Calculated properties

1. Be3TeSe2 (Cmc21), bands: hse06, direction: fastest, kelvin: 300, field: 100, length: 50, height: 0.01: ensemble Monte Carlo (on r²SCAN's valleys corrected by HSE06, with an input set by hand) (remark: with an input chosen by hand) electron v_d,max 1.37 10⁷ cm/s, electric field to reach 90% of the maximum electron drift velocity 220 kV/cm, drift velocity of electrons in an electric field of 100 kV/cm 0.97 10⁷ cm/s, average electron energy at 100 kV/cm 0.073 eV, average electron velocity over the first 50 nm at 100 kV/cm 0.94 10⁷ cm/s, Monte Carlo electron mobility along the field 260 cm²/Vs
2. SrCdSn2O6 (P-1), bands: hse06, direction: fastest, kelvin: 300, field: 300, length: 50: ensemble Monte Carlo (on r²SCAN's valleys corrected by HSE06) electron v_d,max 2.28 10⁷ cm/s, electric field to reach 90% of the maximum electron drift velocity 310 kV/cm, drift velocity of electrons in an electric field of 300 kV/cm 2.02 10⁷ cm/s, average electron energy at 300 kV/cm 0.224 eV, average electron velocity over the first 50 nm at 300 kV/cm 1.90 10⁷ cm/s, Monte Carlo electron mobility along the field 160 cm²/Vs
3. Hg3Zn3Se2S4 (P-4m2), bands: hse06, direction: fastest, kelvin: 300, field: 100, length: 50: ensemble Monte Carlo (on r²SCAN's valleys corrected by HSE06) electron v_d,max 1.91 10⁷ cm/s, electric field to reach 90% of the maximum electron drift velocity 26 kV/cm, threshold field E_th for peak electron velocity 33 kV/cm, electron velocity roll-off from the peak field E_p to 2E_p 29 %, drift velocity of electrons in an electric field of 100 kV/cm 1.08 10⁷ cm/s, average electron energy at 100 kV/cm 1.182 eV
4. LiBeP (F-43m), bands: hse06, direction: fastest, kelvin: 300, field: 100, length: 50, screening: 0.054, deformation: 0.71: ensemble Monte Carlo (on r²SCAN's valleys corrected by HSE06, with an input set by hand) (remark: with an input chosen by hand) electron v_d,max 2.09 10⁷ cm/s, electric field to reach 90% of the maximum electron drift velocity 110 kV/cm, threshold field E_th for peak electron velocity 170 kV/cm, electron velocity roll-off from the peak field E_p to 2E_p 22 %, drift velocity of electrons in an electric field of 100 kV/cm 1.80 10⁷ cm/s, average electron energy at 100 kV/cm 0.120 eV
5. alpha-lithium gallium oxide, bands: hse06, direction: fastest, kelvin: 300, field: 300, length: 50: ensemble Monte Carlo (on r²SCAN's valleys corrected by HSE06) electron v_d,max 2.24 10⁷ cm/s, electric field to reach 90% of the maximum electron drift velocity 650 kV/cm, drift velocity of electrons in an electric field of 300 kV/cm 1.47 10⁷ cm/s, average electron energy at 300 kV/cm 0.073 eV, average electron velocity over the first 50 nm at 300 kV/cm 1.44 10⁷ cm/s, Monte Carlo electron mobility along the field 210 cm²/Vs
6. BeAlAsTe (P63mc), bands: hse06, direction: fastest, kelvin: 300, field: 100, length: 50: ensemble Monte Carlo (on r²SCAN's valleys corrected by HSE06) electron v_d,max 1.15 10⁷ cm/s, electric field to reach 90% of the maximum electron drift velocity 100 kV/cm, electron velocity roll-off from the peak field E_p to 2E_p 11 %, drift velocity of electrons in an electric field of 100 kV/cm 1.03 10⁷ cm/s, average electron energy at 100 kV/cm 0.105 eV, average electron velocity over the first 50 nm at 100 kV/cm 1.02 10⁷ cm/s
7. Cd2InAsS2 (Cmc21), bands: hse06, direction: fastest, kelvin: 300, field: 100, length: 50: ensemble Monte Carlo (on r²SCAN's valleys corrected by HSE06) electron v_d,max 2.27 10⁷ cm/s, electric field to reach 90% of the maximum electron drift velocity 21 kV/cm, threshold field E_th for peak electron velocity 27 kV/cm, electron velocity roll-off from the peak field E_p to 2E_p 32 %, drift velocity of electrons in an electric field of 100 kV/cm 1.04 10⁷ cm/s, average electron energy at 100 kV/cm 1.230 eV
8. LiGa4As3Te2 (I-4m2), bands: hse06, direction: fastest, kelvin: 300, field: 100, length: 50, height: 0.18: ensemble Monte Carlo (on r²SCAN's valleys corrected by HSE06, with an input set by hand) (remark: with an input chosen by hand) electron v_d,max 1.28 10⁷ cm/s, electric field to reach 90% of the maximum electron drift velocity 5.9 kV/cm, electron velocity roll-off from the peak field E_p to 2E_p 10 %, drift velocity of electrons in an electric field of 100 kV/cm 0.76 10⁷ cm/s, average electron energy at 100 kV/cm 0.625 eV, average electron velocity over the first 50 nm at 100 kV/cm 3.41 10⁷ cm/s
9. Li2Cd3SiTe6 (P1), bands: hse06, direction: fastest, kelvin: 300, field: 100, length: 50: ensemble Monte Carlo (on r²SCAN's valleys corrected by HSE06) electron v_d,max 0.92 10⁷ cm/s, electric field to reach 90% of the maximum electron drift velocity 44 kV/cm, threshold field E_th for peak electron velocity 60 kV/cm, electron velocity roll-off from the peak field E_p to 2E_p 26 %, drift velocity of electrons in an electric field of 100 kV/cm 0.77 10⁷ cm/s, average electron energy at 100 kV/cm 0.469 eV
10. Al2TeSe4 (I4/m), bands: hse06, direction: fastest, kelvin: 300, field: 100, length: 50: ensemble Monte Carlo (on r²SCAN's valleys corrected by HSE06) (remark: with couplings borrowed from higher states) electron v_d,max 0.50 10⁷ cm/s, electric field to reach 90% of the maximum electron drift velocity 420 kV/cm, drift velocity of electrons in an electric field of 100 kV/cm 0.17 10⁷ cm/s, average electron energy at 100 kV/cm 0.044 eV, average electron velocity over the first 50 nm at 100 kV/cm 0.16 10⁷ cm/s, Monte Carlo electron mobility along the field 19 cm²/Vs
11. MgCdTe2 (R3m), bands: hse06, direction: fastest, kelvin: 300, field: 100, length: 50: ensemble Monte Carlo (on r²SCAN's valleys corrected by HSE06) electron v_d,max 1.57 10⁷ cm/s, electric field to reach 90% of the maximum electron drift velocity 21 kV/cm, threshold field E_th for peak electron velocity 28 kV/cm, electron velocity roll-off from the peak field E_p to 2E_p 30 %, drift velocity of electrons in an electric field of 100 kV/cm 0.82 10⁷ cm/s, average electron energy at 100 kV/cm 0.914 eV
12. Mg4InAsSe4 (R3m), bands: hse06, direction: fastest, kelvin: 300, field: 100, length: 50: ensemble Monte Carlo (on r²SCAN's valleys corrected by HSE06) electron v_d,max 2.03 10⁷ cm/s, electric field to reach 90% of the maximum electron drift velocity 34 kV/cm, average electron velocity over the first 50 nm at 100 kV/cm 3.04 10⁷ cm/s, Monte Carlo electron mobility along the field 860 cm²/Vs
13. Cd2InSbTe2 (Pmn21), bands: hse06, direction: fastest, kelvin: 300, field: 100, length: 50: ensemble Monte Carlo (on r²SCAN's valleys corrected by HSE06) electron v_d,max 1.63 10⁷ cm/s, electric field to reach 90% of the maximum electron drift velocity 4.5 kV/cm, threshold field E_th for peak electron velocity 6.0 kV/cm, electron velocity roll-off from the peak field E_p to 2E_p 32 %, average electron velocity over the first 50 nm at 100 kV/cm 5.34 10⁷ cm/s, Monte Carlo electron mobility along the field 3900 cm²/Vs
14. γ-InSe (R3m), bands: hse06, direction: fastest, kelvin: 300, field: 20, length: 50, height: 1.4: ensemble Monte Carlo (on r²SCAN's valleys corrected by HSE06, with an input set by hand) (remark: with an input chosen by hand) electron v_d,max 1.39 10⁷ cm/s, electric field to reach 90% of the maximum electron drift velocity 12 kV/cm, threshold field E_th for peak electron velocity 16 kV/cm, electron velocity roll-off from the peak field E_p to 2E_p 28 %, drift velocity of electrons in an electric field of 20 kV/cm 1.35 10⁷ cm/s, average electron energy at 20 kV/cm 0.258 eV
15. Sr2MgCdSn4O12 (R3), bands: hse06, direction: fastest, kelvin: 300, field: 300, length: 50: ensemble Monte Carlo (on r²SCAN's valleys corrected by HSE06) electron v_d,max 2.37 10⁷ cm/s, electric field to reach 90% of the maximum electron drift velocity 330 kV/cm, drift velocity of electrons in an electric field of 300 kV/cm 2.00 10⁷ cm/s, average electron energy at 300 kV/cm 0.176 eV, average electron velocity over the first 50 nm at 300 kV/cm 1.89 10⁷ cm/s, Monte Carlo electron mobility along the field 190 cm²/Vs
16. CdZnS2 (I-42d), bands: hse06, direction: fastest, kelvin: 300, field: 100, length: 50, mass: 0.124, alpha: 1.15, height: 1.48, deformation: 1.35: ensemble Monte Carlo (on r²SCAN's valleys corrected by HSE06, with an input set by hand) (remark: with an input chosen by hand) electron v_d,max 2.17 10⁷ cm/s, electric field to reach 90% of the maximum electron drift velocity 41 kV/cm, threshold field E_th for peak electron velocity 55 kV/cm, electron velocity roll-off from the peak field E_p to 2E_p 33 %, drift velocity of electrons in an electric field of 100 kV/cm 1.58 10⁷ cm/s, average electron energy at 100 kV/cm 0.935 eV
17. Ge3SiO8 (P-4), bands: hse06, direction: fastest, kelvin: 300, field: 300, length: 50: ensemble Monte Carlo (on r²SCAN's valleys corrected by HSE06) electron v_d,max 1.76 10⁷ cm/s, electric field to reach 90% of the maximum electron drift velocity 670 kV/cm, drift velocity of electrons in an electric field of 300 kV/cm 1.15 10⁷ cm/s, average electron energy at 300 kV/cm 0.077 eV, average electron velocity over the first 50 nm at 300 kV/cm 1.13 10⁷ cm/s, Monte Carlo electron mobility along the field 88 cm²/Vs
18. Be5ZnAs2Se3 (Imm2): ensemble Monte Carlo (on r²SCAN's valleys corrected by HSE06) (remark: with couplings borrowed from higher states, still rising where the simulation ends) electron v_d,max 0.57 10⁷ cm/s
19. HgIn2Se4 (I-42m), bands: hse06, direction: fastest, kelvin: 300, field: 20, length: 50: ensemble Monte Carlo (on r²SCAN's valleys corrected by HSE06) electron v_d,max 1.51 10⁷ cm/s, electric field to reach 90% of the maximum electron drift velocity 18 kV/cm, threshold field E_th for peak electron velocity 23 kV/cm, electron velocity roll-off from the peak field E_p to 2E_p 30 %, drift velocity of electrons in an electric field of 20 kV/cm 1.44 10⁷ cm/s, average electron energy at 20 kV/cm 0.240 eV
20. CsSi3As3 (Pmn21), bands: hse06, direction: fastest, kelvin: 300, field: 100, length: 50: ensemble Monte Carlo (on r²SCAN's valleys corrected by HSE06) (remark: with couplings borrowed from higher states) electron v_d,max 0.95 10⁷ cm/s, electric field to reach 90% of the maximum electron drift velocity 41 kV/cm, electron velocity roll-off from the peak field E_p to 2E_p 8 %, drift velocity of electrons in an electric field of 100 kV/cm 0.93 10⁷ cm/s, average electron energy at 100 kV/cm 0.170 eV, average electron velocity over the first 50 nm at 100 kV/cm 1.13 10⁷ cm/s
21. ZnBeS2 (Pmn21), bands: hse06, direction: fastest, kelvin: 300, field: 100, length: 50: ensemble Monte Carlo (on r²SCAN's valleys corrected by HSE06) electron v_d,max 1.58 10⁷ cm/s, electric field to reach 90% of the maximum electron drift velocity 98 kV/cm, electron velocity roll-off from the peak field E_p to 2E_p 9 %, drift velocity of electrons in an electric field of 100 kV/cm 1.44 10⁷ cm/s, average electron energy at 100 kV/cm 0.095 eV, average electron velocity over the first 50 nm at 100 kV/cm 1.39 10⁷ cm/s
22. PtS2 (P-3m1), bands: hse06, direction: fastest, kelvin: 300, field: 100, length: 50: ensemble Monte Carlo (on r²SCAN's valleys corrected by HSE06) (remark: with couplings borrowed from higher states) electron v_d,max 0.60 10⁷ cm/s, electric field to reach 90% of the maximum electron drift velocity 67 kV/cm, electron velocity roll-off from the peak field E_p to 2E_p 4 %, drift velocity of electrons in an electric field of 100 kV/cm 0.59 10⁷ cm/s, average electron energy at 100 kV/cm 0.095 eV, average electron velocity over the first 50 nm at 100 kV/cm 0.61 10⁷ cm/s